r²SCAN+rVV10 with HSE06 band edges run on R-3c Cr2O3(0001) on R-3c Al2O3(0001) finished: valence offset (film less substrate) = 1.35 eV, conduction offset (film less substrate) = -2.30 eV
r²SCAN+rVV10 with HSE06 band edges run on ZrSe3 (001) covered by Ta2N (10-10) (remark: this method failed a lab check: a barrier's change between two metals on one substrate) finished: electron barrier = 0.0643 eV, hole barrier = 0.882 eV